{"formula": "LaRhSbO", "sg": "P4/nmm", "xc": "DFT-PBEsol", "electron-phonon-coupling-weighted log-average phonon energy [meV]": 12.4, "λ⟨ω²⟩ [meV²]": 110}
{"formula": "TcRe", "sg": "Pmma, no. 51", "xc": "DFT-PBEsol", "electron-phonon-coupling-weighted log-average phonon energy [meV]": 16.3, "defect-free London length λL [nm]": 34, "coherence length ξ of the defect-free superconductor [nm]": 62, "superconducting gap anisotropy on the Fermi surface [%]": 53, "λ⟨ω²⟩ [meV²]": 276}
{"formula": "Be4RhGe", "sg": "F-43m, no. 216", "xc": "DFT-PBEsol", "electron-phonon-coupling-weighted log-average phonon energy [meV]": 29.7, "defect-free London length λL [nm]": 52, "coherence length ξ of the defect-free superconductor [nm]": 6132, "λ⟨ω²⟩ [meV²]": 628}
{"formula": "Mo2TcB2", "sg": "P4/mbm", "xc": "DFT-PBEsol", "electron-phonon-coupling-weighted log-average phonon energy [meV]": 22.3, "defect-free London length λL [nm]": 48, "coherence length ξ of the defect-free superconductor [nm]": 21, "superconducting gap anisotropy on the Fermi surface [%]": 17, "λ⟨ω²⟩ [meV²]": 837}
{"formula": "SnP", "sg": "I4mm", "xc": "DFT-PBEsol", "electron-phonon-coupling-weighted log-average phonon energy [meV]": 17.1, "λ⟨ω²⟩ [meV²]": 177}
{"formula": "cubic Laves phase Au2Na", "xc": "DFT-PBEsol", "electron-phonon-coupling-weighted log-average phonon energy [meV]": 8.4, "λ⟨ω²⟩ [meV²]": 26}
{"formula": "YLa", "sg": "Fd-3m, no. 227", "xc": "DFT-PBEsol", "electron-phonon-coupling-weighted log-average phonon energy [meV]": 8.8, "defect-free London length λL [nm]": 90, "coherence length ξ of the defect-free superconductor [nm]": 27, "superconducting gap anisotropy on the Fermi surface [%]": 34, "λ⟨ω²⟩ [meV²]": 97}
{"formula": "CuLa2Sb2", "sg": "P-4m2, no. 115", "xc": "DFT-PBEsol", "electron-phonon-coupling-weighted log-average phonon energy [meV]": 12.2, "λ⟨ω²⟩ [meV²]": 43}